Calculations on the (100) YBi12O20 surface (space group No. 197) (top layer 2 O, then 2 Bi) with r²SCAN yield a surface energy of 0.55 J/m2.
Calculations on a missing O atom (v_O) in bismuth oxysulfide (space group No. 58) with HSE (remark: further charges may be stable) yield a transition level above valence band (+2/0) of 1.50 eV and a transition level below conduction band (+2/0) of 0.08 eV.
With r²SCAN, we obtain for the (001) surface of BaInGa (space group C2/m) (ending in Ba over In) a tensile surface stress averaged over directions of 1.1 N/m.
Calculations on the (010) farringtonite trimagnesium phosphate surface (top layer a half layer of Mg, then O) with r²SCAN yield an outer atoms move out from slab middle (Mg) of -0.55 Å.
With r²SCAN, we obtain for the (110) gadolinium hexaboride surface (space group No. 221) (top layer a half layer of GdB2, then 2 B) a tensile surface stress averaged over directions of 1.6 N/m.
With r²SCAN, we obtain for the (0001) YbNi3 surface (space group No. 166) (top layer Ni, then Yb and, on the other side, top layer Yb, then 3 Ni) a mean surface energy of 1.64 J/m² and a mean tensile surface stress averaged over directions of 2.8 N/m.
Calculations on N on O's site in PdSO4 (space group C2/c) (site 8f at 0.17 0.06 0.79) with r²SCAN with HSE06 band edges yield a transition level above valence band (+1/0) of 0.46 eV, a transition level below conduction band (+1/0) of 2.70 eV, a transition level above valence band (0/-1) of 2.15 eV and a transition level below conduction band (0/-1) of 1.00 eV.
With r²SCAN, we obtain for the (11-22) SrAgGa surface (space group No. 187) (top layer SrAgGa, then SrAgGa) a tensile surface stress averaged over directions of 0.4 N/m.